First-principles data

Ga5Ge [Cmmm]; r2SCAN; density ρ: 6.44 g/cm3; formation energy with respect to competing phases: 202 meV per atom; atomization energy per atom: 2.81 eV per atom; density of states at the Fermi level: 0.36 per eV per atom
Sc2In2S [R-3m]; r2SCAN; phonon-limited resistivity at 300 K along the most conductive direction (r2SCAN, with any spin-orbit correction): 58.55 uOhm cm
CaHgO2 [R-3m]; r2SCAN; compression modulus: 77 GPa
Ca3CoN3 [P63/m]; r2SCAN (remark: the magnetic order is undecided); magnetic moment per atom: 0.00 μ_B/atom
spinel CuCrTiS4 [Imma]; r2SCAN; ΔEf: -1.15 eV per atom
Pr3Pd4Ge4 [Immm]; r2SCAN; ΔEf: -0.94 eV per atom
Y3VO6 [Cmc21]; r2SCAN (remark: the magnetic order is undecided); maximum local moment m_max: 1.42 Bohr magnetons; spontaneous magnetization: 0.17 T; E(lowest non-FM order) − E(FM): 0.0 meV per magnetic atom
MgNiGe2O6 (22-1) [C2/c]; r2SCAN; E_surf: 1.17 J m-2
ScCo3C [Pm-3m]; r²SCAN, for the best-conducting or the mean polarisation (remark: above a zero of ε1 at 0.90 eV that is too damped to count); energy of the lowest-lying plasmon mode for the most conducting or the mean polarization: 15.89 eV
W5Al [Cmmm]; r2SCAN; ΔEf: 0.04 eV per atom
Ti8Si [I4/mmm]; r2SCAN; mean atomic volume: 16.5 Å3/atom
sulvanite-type Cu3NbS4; HSE06; calculated minimum direct band gap: 3.16 eV; calculated band gap with SOC: 2.65 eV; density ρ: 3.97 g/cm3; formation energy with respect to competing phases: -96 meV per atom
BaNi3V2O8(OH)2 [R-3m]; r²SCAN+U; ΔEf: -2.01 eV per atom
SrNi2(PO4)2·2H2O [C2/m]; r²SCAN, with a whole hole; full-core-hole (FCH) O 1s photoabsorption cross section at the lowest-energy peak: 1.558 Mb; photon energy of the first O K-edge NEXAFS peak (FCH): 537.18 eV; first-inflection energy of the oxygen K absorption edge with a full 1s core hole: 532.1 eV; position of the most intense feature in the oxygen K-edge spectrum calculated with a full 1s hole: 537.2 eV
HgZn2S3 [Cc]; r2SCAN; mean atomic volume: 21.5 Å3/atom
ScAlCO [R-3m], temperature: 300; Boltzmann equation in r²SCAN; average lattice thermal conductivity at 300 K from the Boltzmann transport equation with r2SCAN: 17.14 W/(m K); smallest principal value of the lattice thermal conductivity tensor at 300 K from the Boltzmann transport equation with r²SCAN: 16.80 W/(m K); ratio of maximum to minimum directional lattice thermal conductivity at 300 K from the Boltzmann transport equation with the r2SCAN functional: 1.03; ⟨Γ/ω⟩ (phonon BTE, r2SCAN, 300 K): 1.76 %; Wigner coherence term as a fraction of the total lattice thermal conductivity at 300 K (r2SCAN, Boltzmann transport): 1.80 %